First-principles data

r²SCAN+rVV10 run on single Mo adatom on Al(111) with Ti in a quarter of its top layer (remark: the added element's arrangement is assumed) finished: distance to the nearest Ti atom (at its lowest site) = 2.19 Å, height above the clean surface's outermost atom (at its lowest site) = 1.58 Å, magnitude of its Hirshfeld spin moment (at its lowest site) = 0.40 μB
rev-vdW-DF2 run on a single Pb adatom on bare TiN(111), ending in Ti finished: distance to the nearest Ti atom (at its lowest site) = 2.95 Å, height above the clean surface's outermost atom (at its lowest site) = 2.39 Å, Bader charge (at its lowest site) = -0.50 e, magnitude of its Hirshfeld spin moment (at its lowest site) = 0.07 μB